Simulation summary

scalar-relativistic LDA predicts that a single gas-phase pair of neutral S and Cr atoms (lowest-lying state found, measured from the free-atom dissociation limit) (remark: not checked against measurements) has an interaction energy at a separation of 0.5 Å of 795.3 eV, an interaction energy at a separation of 0.6 Å of 467.1 eV, an interaction energy at a separation of 0.7 Å of 285.5 eV, an interaction energy at a separation of 0.8 Å of 169.2 eV, an interaction energy at a separation of 0.9 Å of 99.45 eV and an interaction energy at a separation of 1 Å of 60.38 eV. rev-vdW-DF2 gives AlH(N(CH3)3) on Rh(111) a net atoms-in-molecules (AIM) charge of the adsorbate of 1.62 e, a work function change upon adsorption at one adsorbate per 1.01 nm² of -2.38 eV and a harmonic ν_max of the adsorbate of 3041 cm-1. ωB97M(2)//PBE0-D3(BJ) predicts that the gas-phase reaction ZrF(OH)3 → Zr(OH)3 + F (remark: not checked against measurements) has an enthalpy of bond dissociation at 298 K of 641.5 kJ/mol. HSE06 gives N on O's site in amorphous In-Ga-Zn oxide (In:Ga:Zn = 2:1:3) (at an O site originally bonded to In at 2.10 Å, In at 2.10 Å, Zn at 2.17 Å, In at 2.26 Å, Fermi level at the conduction band minimum, against ½N2 and ½O2) (remark: a learned potential made the glass; not checked against measurements, and a related check on crystals missed; a single hole may be bound too weakly; one site in one model) a formation energy at charge 0 of 4.79 eV. r2SCAN+rVV10//rev-vdW-DF2 predicts that an adlayer of acac on Si-terminated IrSi(011) (axes b < a < c) (1.57 nm² cell, acac: acetylacetonate) (remark: not checked against measurements) has an adlayer energy of formation normalized per adsorbate, 0.6 adsorbates per nm², reference gases CH4, H2O and H2 of 3.75 eV, an adlayer energy of formation normalized per adsorbate, 1.3 adsorbates per nm², reference gases CH4, H2O and H2 of 3.75 eV, an adlayer energy of formation normalized per adsorbate, 1.9 adsorbates per nm², reference gases CH4, H2O and H2 of 3.85 eV, an adlayer energy of formation normalized per adsorbate, 2.5 adsorbates per nm², reference gases CH4, H2O and H2 of 3.98 eV, an adlayer energy of formation normalized per adsorbate, 3.2 adsorbates per nm², reference gases CH4, H2O and H2 of 4.41 eV and an adlayer energy of formation normalized per adsorbate, 5.1 adsorbates per nm², reference gases CH4, H2O and H2 of 5.27 eV. harmonic transition-state theory on rev-vdW-DF2 predicts that the surface reaction Ir(cyclo[CCHCHCHCH])(CH2CHCHCH2)_ads → Ir(CH2CHCHCH2)_ads + cyclo[CCHCHCHCH]_ads on Ir(111) (remark: this method missed its lab check on barriers; the saddle has no imaginary mode on a rigid slab) has a log10 k_f(200 °C) in s⁻¹ of 1.1, a log10 k_f(300 °C) in s⁻¹ of 3.3, a log10 k_f(400 °C) in s⁻¹ of 4.8 and a log10 of the reverse rate constant in s⁻¹ at 300 °C, per site at unit coverages of 8.8. rev-vdW-DF2//r2SCAN+rVV10 gives the reaction Hf* + 4 F* + C2H6(g) → Hf vacancy + HfF3(C2H5)(g) + HF(g) at a top Hf atom (originally bonded to 5 F and 1 O) on amorphous HfO2 with 6.7 F per nm² (1.19 nm² cell) (remark: r2SCAN+rVV10 missed its lab check on which materials etch; one patch of a glass that a learned potential made; the surface is metastable, as it has a lower form) an overall reaction energy per removed atom of 5.68 eV. RPBE//r2SCAN+rVV10 predicts that the ligand transfer F* + BBr3 → Br* + BFBr2, which hands Br to a top Zn atom (originally bonded to 4 F and 1 O) on fluorinated (10-10) facet of wurtzite-phase ZnO carrying 11.9 F per square nanometre (A = 1.34 nm² per surface cell) (remark: r2SCAN+rVV10 missed its lab check on barriers; a barrierless path may exist; a higher saddle may lie on the way; much of the barrier may be the way back from a partly reacted state; the barrier may be largely the molecule's release from another site; the surface is metastable, as it has a lower form) has an E(TS) − E(adsorbed state) of 0.16 eV, an energy of the TS referenced to the separated reactants of 0.67 eV, a reverse reaction barrier with the products still adsorbed of 1.63 eV and an overall energy barrier, desorption included (largest energy rise from any state to any later state) of 0.67 eV.